First-principles data

bixbyite indium sesquioxide, interstitial beryllium diffusion, path: the lowest for long-range travel, charge +2
functional: GGA-PBEsol
remark: a rival form or path lies close; not checked against measurements
ΔP_min, lowest principal value of the transition-state elastic dipole tensor less the orientational average of the ground-state one (P > 0 for expansion): -13.6 eV
intermediate principal value of the saddle-point elastic dipole tensor relative to the orientation-averaged ground state (positive = expansive): -3.4 eV
highest principal value of the activation elastic dipole tensor (saddle point minus orientation-averaged ground state, positive for expansion): 0.3 eV

gaseous Mo(CO)5(OH2), name: aquapentacarbonylmolybdenum
functional: binary-encounter-Bethe (BEB) theory on Hartree-Fock orbitals with an ωB97M-V threshold
remark: not checked against measurements; its ionization threshold is unsure; Hartree-Fock's electronic state may differ from DFT's
k_ion (Maxwellian electrons, kBT = 2 eV): 1.2e-15 m³/s
k_ion (Maxwellian electrons, kBT = 3 eV): 6.3e-15 m³/s
k_ion (Maxwellian electrons, kBT = 5 eV): 3e-14 m³/s
k_ion (Maxwellian electrons, kBT = 10 eV): 1.4e-13 m³/s

rocksalt-structured GaN with substitutional Sc at a cation fraction of 16.7%, zero external stress, random alloy modelled by one Ga40Sc8N48 SQS
functional: LDA
remark: the same calculation in r2SCAN+rVV10 missed its lab check
energy relative to the wurtzite-type (B4) structure: 575.3 meV per formula unit

W (110), bare, reaction MoF6 → MoF4* + F* + F* (in which further bonds part too), lateral cell area 1.13 nm², under 10 Pa of gas
functional: transition-state theory on r2SCAN+rVV10
remark: this method missed its lab check on sticking probabilities; a higher saddle may lie on the way; a structure isn't fully relaxed; other bonds change too; the saddle may be that of another motion; with estimated vibrations
log10 of the net turnover frequency in s⁻¹ at 150 °C, neglecting competing reactions: 4.2
log10 of the net turnover frequency in s⁻¹ at 250 °C, neglecting competing reactions: 4.2
log10 of the net turnover frequency in s⁻¹ at 350 °C, neglecting competing reactions: 4.2
log10 of the net turnover frequency in s⁻¹ at 450 °C, neglecting competing reactions: 4.1

process e⁻ + SiF2(OSiH3) → SiF2 + SiH3O⁻ (dissociative attachment, gas phase)
functional: CCSD(T)//ωB97X-D3(BJ)
remark: not checked against measurements
thermodynamic threshold energy at 0 K: 0.42 eV

hydroxylated monoclinic HfO2(001), with 7.6 bridging OH per nm², reaction O-H* + O-Hf(NMe2)3* → (O)2Hf(NMe2)2* + HNMe2 (later ligand exchange; following O-H* + Hf(NMe2)4 → O-Hf(NMe2)3* + HNMe2; the grafted Hf is bonded to two O and one OH of the surface), 1.06 nm² cell
functional: HSE06-D3(BJ)//r2SCAN+rVV10
remark: r2SCAN+rVV10 missed its lab check on barriers
reaction barrier: 0.48 eV
energy barrier of the reverse surface reaction, from adsorbed products: 1.22 eV
overall energy barrier including desorption (largest rise from any state to a later one): 1.25 eV

CH2NH* dissociation to CH2N* + H* at the (321) surface of molybdenum
functional: optB88-vdW//rev-vdW-DF2
remark: the same calculation in rev-vdW-DF2 missed its lab check
energy barrier for the surface reaction from the adsorbed initial state: 0.96 eV
apparent activation energy relative to the gas-phase reactant: -1.62 eV

isolated Ir adatom on Ir(111) with 0.25 ML of Zn substituted into the surface layer
functional: transition-state theory on RPBE with r2SCAN+rVV10's prefactor
remark: not checked against measurements; the added element's arrangement is assumed; the prefactor is assumed, and may be tenfold off
exchange rate per path with a surface atom at 25 °C: 9.2e-08 s⁻¹
exchange rate per path with a surface atom at 100 °C: 0.00072 s⁻¹
exchange rate per path with a surface atom at 250 °C: 20 s⁻¹
exchange rate per path with a surface atom at 400 °C: 5800 s⁻¹